First-principles data

* CsPHS3 (space group Cm): r2SCAN+rVV10 shifted to the HSE06 gap onset of direct absorption at 1 per μm 3.86 eV, calculated onset above band gap 0.92 eV, onset of direct absorption at 10 per μm 4.46 eV, direct absorption at 589 nm 0.00 per μm, efficiency of an ideal solar cell 0.5 μm thick by direct absorption 0.4 %
* MgAg3In3 (space group R-3): DFT (r2SCAN) bulk modulus 62 GPa
* CaCuBi (space group P63/mmc): r2SCAN+rVV10 absorption of a small sphere in water (400 to 700 nm) 13 μm²/μm³, absorption of a small sphere in water (700 to 1350 nm) 1.2 μm²/μm³
* CePm2PN5 (space group I4/mcm): DFT (r2SCAN) mean electron mass 31.00 electron masses
* Cl9Cs3Li2U (space group P-3m1): r2SCAN+U magnetisation 0.052 T
* Ag2HgNpO6 (space group P-1): DFT (r2SCAN) sizes of spin moments (with spin-orbit coupling, Ag) 0.19 μB
* O4PdRu (space group P21/c): hybrid DFT (HSE06) calculated band gap 0.73 eV
* Al4AuPt3Sr2 (space group P-4m2): DFT (r2SCAN) states at the Fermi level per eV per atom of its element (Sr 4d) 0.52, states at the Fermi level per eV per atom of its element (Pt 5d) 0.26, states at the Fermi level per eV per atom of its element (Au 5d) 0.10, states at the Fermi level per eV per atom of its element (Al 3p) 0.56
* BaNNb3O7 (space group Cm): r2SCAN shifted to the HSE06 gap refractive index at 589 nm (along b) 2.18, refractive index at 589 nm (at 39° from c) 2.26, refractive index at 589 nm (at 40° from a) 2.32
* SrPd3Bi3 (space group P63/m): r2SCAN+rVV10 reflectance (450 nm) 46 %, reflectance (550 nm) 51 %, reflectance (633 nm) 54 %, reflectance (650 nm) 54 %
* ordered Sr0.5Ca0.5MnO3 (space group Pmc21): r2SCAN+U largest spin moment within a sphere 2.51 μB, mean spin splitting in the top 1 eV of filled states 0.023 eV, mean spin splitting in the bottom 1 eV of empty states 0.011 eV
* AgLaS3Sr (space group C2/m): r2SCAN+rVV10 electrons per atom (filled shells, Ag 4d) 9.9, band centre from the valence band top (filled shells, Ag 4d) -3.37 eV, electrons per atom (filled shells, La 5d) 1.8, electrons per atom (filled shells, La 4f) 0.2, band centre from the valence band top (filled shells, La 4f) -1.76 eV, electrons per atom (filled shells, S 3p) 5.0
* CdCrS4Sn (space group Imma): DFT (r2SCAN) sizes of spin moments (with spin-orbit coupling, Cr) 2.60 μB, net spin moment (with spin-orbit coupling) 2.32 μB per formula unit
* NiPt2Ru2 (space group I4/mmm): DFT (r2SCAN) reflectance (450 nm) 73 %, reflectance (550 nm) 75 %, reflectance (633 nm) 76 %, reflectance (650 nm) 75 %
* B2MgO6Pb (space group R-3): DFT (r2SCAN) volume 10.1 Å³ per atom
* CaGa2O4 (space group Pna21): DFT (r2SCAN) hydrostatic bulk modulus 85.0 GPa